Computed values

Q: What does HLE16 give for GaAl2P2Sb [I-4m2] (remark: doubtful)?
A: The hole mass (harmonic mean over directions) is 0.290 m_e.

Task: estimate the r2SCAN meta-GGA result for a neutral argon interstitial defect in La2TiIr4P3 [P-4m2] (simulation box of 30 atoms).
Answer: density of states within about 0.4 eV of the Fermi level 0.494 states/eV per atom